Computed values

Calculations on Li2PHSe4 (Pmn21) with DFT-HSE06 yield a calculated E_g of 2.3 eV.